Calculations on an O atom (bonded to 3 Ga; 2.68 Å from the defect) at interstitial H (charge -1; as H on metal; nearest metals Ga at 1.6 Å, Ga at 2.3 Å, In at 2.5 Å, Ga at 3.0 Å and Ga at 3.2 Å) in amorphous InGaZnO4 quenched at 270 K/ps with LAK on r2SCAN geometries (remark: such values missed their lab check; a learned potential made the glass; usually not the lowest form at this charge) yield a quadrupole coupling C_Q of ¹⁷O of 6.31 MHz.